DFT results

Formula  Case  Method  Effective coordination number of Tb  Mean bond length around Tb [Å]  Effective coordination number of Zr  Mean bond length around Zr [Å]  Effective coordination number of O  Mean bond length around O [Å]
monoclinic (P21/c) ZrO2 with Tb on 12.5% of the cation sites and compensating vacancies on 3.12% of the O sites  stress-free, one quasi-random Zr28Tb4O62 cell  r²SCAN+rVV10  6.7  2.301  6.5  2.136  3.4  2.150